Computed values

According to r²SCAN+rVV10, an inhibitor layer of benzotriazole (bound by benzotriazole + OH* → C6H4N3* + H2O) on a-SiO₂ with an OH site density of 4.1 sites/nm² (lateral cell area 1.45 nm², 0.7 molecules per square nanometre) (remark: one patch of a glass that a learned potential made; the slab has a lower form) has a covered area fraction (van der Waals spheres) of 0.28, a largest gap diameter of 9.5 angstrom and an average elevation of the molecules' outermost atoms above the surface of 1.8 angstrom.